When Sc3Mo4 [R-3m] is calculated with r2SCAN, the formation energy per atom is 0.17 eV atom⁻¹.